Computed values

PBEsol predicts that Ca₂AuN (space group R3m, rhombohedral) has an enthalpy of formation of -0.80 eV/atom. r²SCAN predicts that Ni₂CuGa (space group I4/mmm, tetragonal) has a lowest zone-centre optic mode frequency (negative when imaginary) of 191.5 cm-1.